DFT results

When a neutral vacancy on the S sublattice (V_S) in monoclinic Fe(SCN)2 (iron(II) thiocyanate) (space group C2/m) is calculated with r2SCAN+rVV10, the change of the net moment by a vacancy is 0.00 μB.

When a neutral Te vacancy in LuAlTe3 (space group R3m) is calculated with HSE06+D3, the change of the net moment by a vacancy is 0.00 μB.

When a neutral vacancy on the N sublattice (V_N) in triclinic YbHf6O10N2 (space group P1) is calculated with r²SCAN (remark: unsure), the change of the net moment by a vacancy is 0.00 μB.

We ran r²SCAN on a neutral Cd vacancy in Na2Cd15Si8O32 (space group P-1) (remark: unsure) and found that its change of the net moment by a vacancy is 0.00 μB.

When a neutral vacancy on the Ag sublattice (V_Ag) in tetragonal LiAg2SbS4 (space group I-4) is calculated with r2SCAN+rVV10, the change of the net moment by a vacancy is 0.00 μB.

We ran r²SCAN on a neutral vacancy on the O sublattice (V_O) in monoclinic Pb3HgRu4O14 (space group C2) and found that its change of the net moment by a vacancy is 0.11 μB.

We ran GGA-PBEsol on a neutral vacancy on the N sublattice (V_N) in tetragonal MgZrN2 (space group I41/amd) and found that its change of the net moment by a vacancy is 0.00 μB.

We ran r²SCAN on a neutral vacancy on the O sublattice (V_O) in triclinic SrLa3Hf2Ru2O12 (space group P1) and found that its change of the net moment by a vacancy is 0.01 μB.